[transition-state theory on r2SCAN+rVV10 (no better than guessing on published processes)] bare cobalt(0001) versus amorphous SiO₂, OH coverage 4.1 nm⁻², initial uptake of tetraisopropoxohafnium with no inhibitor, precursor at 10 Pa (remark: this method missed its lab check on sticking probabilities; first steps on ideal surfaces, not a film's selectivity; one patch of a glass that a learned potential made; the slab has a lower form; this approach missed its lab check on selectivity; uptake on Co(0001) may be too high): log10 of the uptake rate on Co(0001) over that on SiO2 (150 °C) = 0.0, log10 of the uptake rate on Co(0001) over that on SiO2 (250 °C) = 0.0, log10 of the uptake rate on Co(0001) over that on SiO2 (350 °C) = 0.0